r2SCAN meta-GGA run on amorphous In-Ga-Zn oxide (In:Ga:Zn = 2:1:3), H atom (neighbours Ga at 1.67 Å (which has 3 O), Zn at 1.73 Å (3 O); nearest O at 2.69 and 2.84 Å) at an O vacancy holding one H (charge -1; as H on metal; the missing O was bonded to 1 Ga and 3 Zn; nearest metals Ga at 1.8 Å, Zn at 1.9 Å, Zn at 2.5 Å, Zn at 2.9 Å and Zn at 3.3 Å) (remark: such values missed their lab check, which had only other elements; a learned potential made the glass; it may ionize in a larger cell; metals trap two of the electrons, and in HSE06 such forms are almost never as stable as charge +1) finished: quadrupole coupling C_Q of ²H = 0.060 MHz, field-gradient asymmetry η = 0.48
rev-vdW-DF2//r2SCAN+rVV10 run on amorphous Si3N4 with 4.3 F and 4.3 NH per nm², etch step (*N)SiF3 + Cl(g) → *N• + SiClF3(g) (Cl• breaking the last Si-N back bond, from the Si side; once the site has reacted with 2 HF), at a site where one Si atom starts bonded to F at 1.57, F at 1.58, F at 1.58, N at 1.67 Å, 1.16 nm² cell (remark: not checked against measurements; its edge-sharing tetrahedra may be unusually reactive; one patch of a glass that a learned potential made; one site of one small amorphous model; the product is barely a minimum; the surface is metastable, as it has a lower form; without the halogen atom's spin-orbit coupling) finished: reaction energy (from the separated reactants to the adsorbed products, before desorption) = -0.15 eV
rev-vdW-DF2 run on decomposition step of surface-bound cyclic C(CH2CH2)CHCHCHCH to cyclic C(CH2CH)CHCHCHCH plus adsorbed H on Ir(100) (remark: this method missed its lab check) finished: activation barrier from the adsorbed reactant = 0.14 eV
r2SCAN meta-GGA run on amorphous InZnO_x (In/Zn = 1/2), Zn atom (bonded to 4 O; 3.75 Å from the defect) at an O vacancy holding one H (charge +1; as H on metal; the missing O was bonded to 2 In and 1 Zn; nearest metals Zn at 1.8 Å, In at 2.0 Å, In at 2.3 Å, In at 3.2 Å and Zn at 3.5 Å) (remark: not checked against measurements; a learned potential made the glass; without the cell's charged background, about 0.2 eV higher per unit of positive charge; with the core hole its sign may differ) finished: initial-state Zn 1s binding-energy shift (relative to its element's mean in the defect-free film) = 0.04 eV, initial-state Zn 1s binding-energy shift (relative to the same atom without the defect) = -0.05 eV
binary-encounter-Bethe (BEB) theory on Hartree-Fock orbitals with an ωB97M-V threshold run on gaseous LaCl2(NiPr2), name: dichloro(diisopropylamido)lanthanum (remark: not checked against measurements) finished: peak total electron-impact ionization cross section = 28.7 Å², electron energy at the peak of the ionization cross section = 74 eV
binary-encounter-Bethe (BEB) theory on Hartree-Fock orbitals with an ωB97M-V threshold run on gaseous IrCp(CO)(NCMe), name: (acetonitrile)(carbonyl)(cyclopentadienyl)iridium (remark: not checked against measurements) finished: total electron-impact ionization cross section at 8 eV = 0.130 Å², total electron-impact ionization cross section at 10 eV = 0.660 Å², total electron-impact ionization cross section at 12 eV = 1.76 Å², total electron-impact ionization cross section at 15 eV = 3.81 Å², total electron-impact ionization cross section at 20 eV = 8.42 Å², total electron-impact ionization cross section at 30 eV = 16.0 Å²
r2SCAN meta-GGA run on 4H-SiC in P63mc, No. 186, N–Be complex (N_{C}–Be_{Si}), 4H polytype, charge -1, on the Si site with 4 C at 1.89 to 1.90 Å and the C site with 4 Si at 1.88 to 1.90 Å, atom: Si with 1 N at 1.82 Å and 3 C at 1.88 to 1.89 Å, 1.8 Å from the defect finished: Bader charge of Si (ground state) = 2.79 e, change in the Bader charge of Si (from the perfect crystal) = 0.05 e
optB86b-vdW on r2SCAN geometries run on zirconium silicide ZrSi2 in Cmcm, No. 63, vacancy-assisted Pt migration, on Zr's site, paired with a vacancy of Zr, axes c < a < b (remark: not checked against measurements; activation energies built on it missed their lab check) finished: migration barrier (along [100]) = 3.29 eV, upper bound on the migration barrier (within the (010) plane) = 3.68 eV, upper bound on the migration barrier (in all three dimensions) = 4.76 eV, top of the highest hop in which the guest moves (above the lowest guest-vacancy pair) = 3.29 eV
BEEF-vdW on rescaled rev-vdW-DF2 geometries run on inward transport of hydrogen atoms at the (0001)-oriented titanium surface, 1.9 H atoms/nm², from its most stable site up to 2.15 Å deep to that 2.15 to 4.3 Å deep (remark: the same calculation in rev-vdW-DF2 missed its lab check; magnetic, but relaxed without spin) finished: overall barrier (without zero-point energy) = 0.46 eV
HSE06 ΔSCF on r2SCAN geometries run on amorphous GaZnO_x (Ga/Zn = 1/1), O atom (neighbours Ga at 1.84 Å (which has 3 O), Ga at 1.87 Å (4 O), Zn at 2.09 Å (4 O); 2.07 Å from the defect) at an O vacancy holding one H (charge +1; as H on metal; the missing O was bonded to 2 Ga and 1 Zn; nearest metals Ga at 1.5 Å, Ga at 2.1 Å, Zn at 2.3 Å, Ga at 3.3 Å and Ga at 3.4 Å) (remark: not checked against measurements; a learned potential made the glass; without the cell's charged background, about 0.2 eV higher per unit of positive charge) finished: core-level O 1s binding-energy shift (relative to its element's mean in the defect-free film) = 0.08 eV
HSE06 ΔSCF on r2SCAN geometries run on amorphous In-Ga-Zn oxide (In:Ga:Zn = 1:4:1), In atom (with a share of the trapped electrons; neighbours O at 2.14, 2.19, 2.25 and 2.58 Å; H at 2.10 Å; nearest metal Ga at 2.63 Å; 1.72 Å from the defect) at an O vacancy holding one H (charge -1; as H on metal; the missing O was bonded to 1 In and 2 Ga; nearest metals In at 1.7 Å, Ga at 1.9 Å, Ga at 1.9 Å, Ga at 3.2 Å and Ga at 3.6 Å) (remark: not checked against measurements; a learned potential made the glass; metals trap two of the electrons, and in HSE06 such forms are almost never as stable as charge +1; without the cell's charged background, about 0.2 eV higher per unit of positive charge) finished: core-level In 3d binding-energy shift (relative to its element's mean in the defect-free film) = -0.33 eV
harmonic transition-state theory on RPBE//rev-vdW-DF2 run on reaction Ti(N(CH3)2)4* → Ti(CH3NCH2)(N(CH3)2)3* + H* on Si-terminated C54-TiSi2(111) precovered with 8.8 Si per nm², 1.82 nm² cell (remark: the search may have missed a lower arrangement of the layer; may be too fast, as any rise to the separated fragments isn't counted; the reactant is unbound in this method, so this means little) finished: log10 of the forward rate constant in s⁻¹ (200 °C) = 1.0, log10 of the forward rate constant in s⁻¹ (300 °C) = 3.1, log10 of the forward rate constant in s⁻¹ (400 °C) = 4.6
rev-vdW-DF2 run on surface reaction SiCl2OCH(CH3)2_ads → CH3CH(CH3)O_ads + SiCl2_ads at the Si/Ti-terminated (0001) surface of Ti5Si3 (remark: this method missed its lab check; the program warned about an electronic state; the barrier may be too low, as DFT didn't follow the whole path) finished: activation barrier from the adsorbed reactant = 0.93 eV
HSE06-D3(BJ) on r2SCAN+rVV10 geometries run on one Xe atom on free-standing graphene with a hole left by removing the six carbons of one ring (remark: r2SCAN+rVV10 missed its lab check on the few such cases measured; partly strain, at r2SCAN+rVV10's lattice constant) finished: energy relative to the free gas (at the transition state for passing through) = 0.32 eV, barrier to pass through the sheet from its physisorption well = 0.56 eV
HISS run on zinc-blende ZnS in F-43m, No. 216, S antisite on the Zn site, net spin 0 μB at charge +2 and 1 μB at charge +1 (remark: the spin is unsure; a lower electronic state was found; such values missed their lab check) finished: vertical emission energy if radiative (electron capture at charge +2) = 1.87 eV, vertical photoionization energy (hole release from charge +2) = 2.05 eV
r2SCAN molecular dynamics run on Cl-covered Si0.5Ge0.5(100)(2×1) (two Cl per dimer, one on each atom), one impact of a neutral 50 eV Ar atom, incident at 75° from the normal, on a line that passes 1.96 Å from Cl 2.0 Å above the top and 1.78 Å from Cl 1.9 Å above the top, slab at 0 K, depths below the host's highest atom, negative above it (remark: one trajectory, not a mean) finished: gain in potential energy (at 25.9 fs) = 0.05 eV, gain in potential energy (at 30.1 fs) = 0.46 eV, gain in potential energy (at 39.4 fs) = 2.86 eV, gain in potential energy (at 51.4 fs) = 1.22 eV, gain in potential energy (at 81.6 fs) = 1.05 eV, gain in potential energy (at 112 fs) = 1.85 eV
PBEsol on rescaled r2SCAN geometries run on RhAl intermetallic in Pm-3m, No. 221, S bound to the Al vacancy, S next to 8 Rh and 5 Al, including the vacancy's formation, S taken from H2S with release of H2, removed Al referred to the pure element (remark: not checked against measurements) finished: solution energy (without zero-point energy) = 3.84 eV, solution energy (with zero-point energy from r2SCAN) = 3.74 eV
PBEsol on rescaled r2SCAN geometries run on tantalum silicide Ta2Si in I4/mcm, No. 140, suspended 0.98 nm diameter [001]-oriented nanowire, 24 atoms per repeat, as Ta16Si8 (remark: partly reconstructed from the ideal cut; functionals differ widely on its moments; another spin state competes) finished: largest atomic magnetic moment = 0.09 μB, lowest atomic magnetic moment (negative if opposed to the largest) = 0.00 μB, net sum of the atomic magnetic moments (per 24-atom cell) = 0.25 μB
PBEsol ΔSCF on r2SCAN+rVV10 geometries run on clean (-111)-oriented monoclinic ZrO2 surface, C atom (bonded to 3 H and C; 1.8 Å above the adsorbate-free surface's top heavy atom) of intact adsorbed GaEt3, coverage 0.75 per nm² (remark: not checked against measurements) finished: core-level C 1s binding-energy shift (relative to C bonded to 3 H and C in gaseous GaEt3) = -0.75 eV
HSE06-D3(BJ) on r2SCAN+rVV10 geometries run on bilayer of PtSSe (S-Pt-Se from the bottom) on PtSSe (Se-Pt-S from the bottom) in AcB BaC stacking, sites lettered from the bottom, anions in capitals (remark: not checked against measurements; sensitive to the layer spacing, which this method didn't relax) finished: energy relative to AcB CbA stacking = 141.43 meV per unit cell
PBE0-D3(BJ)/SMD//B3LYP-D4 run on hydrolytic cleavage of the germanium–silicon bond of the SiGe model compound Ge(OH)F2-SiH3 by H2O in an aqueous medium, 3 further explicit waters, in pure water, associative path (remark: this method missed its lab check; ωB97M-V's barriers for Ge and SiGe are far above those from measured etch rates) finished: Gibbs energy barrier at 25 °C (largest rise from the reactants or any minimum reached first) = 185.8 kJ/mol, log10 of the Eyring rate per bond in s⁻¹ (25 °C, in pure water) = -19.8
r2SCAN+rVV10//rev-vdW-DF2 run on reaction Ta(NH2)Cp2* → TaCp2(NH)* + H* on N-terminated ε-TaN(10-11) (remark: the same calculation in rev-vdW-DF2 missed its lab check) finished: activation barrier from the adsorbed reactant = 1.26 eV
r2SCAN on HSE06 geometries run on A-La2O3, La-site Zr, charge 0, spin 1/2, about Cs symmetry, nucleus: La with 7 O at 2.37 to 2.95 Å, 3.57 Å from the atom with the most spin, mean of 2 alike (remark: this charge is never the stable one) finished: net spin on the atom (in its Voronoi cell) = 0.069 electrons
r2SCAN+rVV10 on rescaled r2SCAN geometries run on Au in Fm-3m, No. 225, C in an interstitial position, most stable site, C next to 4 Au, C taken from CH4 with release of H2 (remark: the same calculation in r2SCAN missed its lab check on heats of solution) finished: solution energy (without zero-point energy) = 5.54 eV, solution energy (with zero-point energy from r2SCAN) = 4.97 eV
rev-vdW-DF2 run on uncoated W2N(001) in the tetragonal β-Mo2N structure type, ordered monolayer of the carboxylic acid C5H10O2 (R-COOH → RCOO* + ½ H2, R = butyl), 3.64 molecules per nm², 2 per cell (remark: not checked against measurements) finished: work function of the uncoated surface = 4.23 eV
TASK run on near-interface H interstitial in HfO2/Si(001), 0.8 Å into the amorphous HfO2 from interface 2, the lower (001) face of Si against HfO2, bonded to 1 O at charge +1, bonded to 2 Hf at charge -1 (remark: one site in one model; one charge is only metastable; its rebonding leaves an atom further out short of a bond; its depth differs with its charge; the same calculation in HSE06 missed its lab check) finished: transition level above valence band of Si (0/-1) = -0.31 eV
LC-ωPBE-D3(BJ)/SMD//B3LYP-D4 run on the aqueous oxidation of the Si-C bond of Si(OH)F2-CH2SiH3 (a cluster model of SiC or SiCO) by peracetic acid, 3 further explicit waters, etchant at 1 mol/L, multistep oxidation (remark: this method missed its lab check) finished: Gibbs energy barrier at 25 °C (largest rise from the reactants or any minimum reached first) = 147.0 kJ/mol, log10 of the Eyring rate per bond in s⁻¹ (25 °C, 1 mol/L of etchant) = -13.0
LAK on r2SCAN geometries run on amorphous indium gallium zinc oxide with an atomic ratio of In:Ga:Zn = 5:1:3, O atom (bonded to 3 In and 1 Zn at 2.01 to 2.18 Å), defect-free, quenched sample 5 (remark: such values missed their lab check; a learned potential made the glass) finished: quadrupole coupling C_Q of ¹⁷O = -1.73 MHz
HSE06 on r2SCAN+rVV10 geometries run on antipolar orthorhombic (Pbca) Hf0.5Zr0.5O2 co-doped with 6.25 cat.% Ge and 6.25 cat.% Ce, stress-free, one quasi-random Hf14Zr14Ge2Ce2O64 cell (remark: not checked against measurements) finished: highest filled level relative to the polar Pca21 phase's (aligned at the anions) = 0.15 eV, lowest empty level relative to the polar Pca21 phase's (aligned at the anions) = -0.01 eV
r2SCAN on r2SCAN+rVV10 geometries run on a free-standing (011) film of 8 cation layers cut from antipolar orthorhombic (Pbca) HfO2, indexed on a 10.0 × 5.2 × 5.0 Å cell, with 6 H2O taken up on each face per 72 Å² cell (remark: not checked against measurements) finished: energy relative to the bulk monoclinic (P21/c) phase and free H2O at 0 K = -2.2 meV per cation, energy of the crystal that it was cut from relative to the bulk monoclinic (P21/c) phase = 44.1 meV per cation
DFT (PBEsol) run on perovskite SrTiO3 with 1 Pb for Sr in 8 formula units, stress-free, space group R3, pseudocubic axes a ≤ b ≤ c (remark: not checked against measurements; the cell is polar, so this may be a frozen ferroelectric's response; omits the quantum motion that keeps real SrTiO3 non-polar; includes local shifts around the defects) finished: ionic polarization from formal charges = 17.8 μC/cm²
LAK on r2SCAN geometries run on amorphous Ga2O3, O atom (bonded to 3 Ga; 3.53 Å from the defect) at interstitial H (charge -1; as a hydroxyl; nearest metals Ga at 2.5 Å, Ga at 2.5 Å, Ga at 2.7 Å, Ga at 2.9 Å and Ga at 3.1 Å) (remark: such values missed their lab check; a learned potential made the glass; metals trap two of the electrons) finished: quadrupole coupling C_Q of ¹⁷O = 4.01 MHz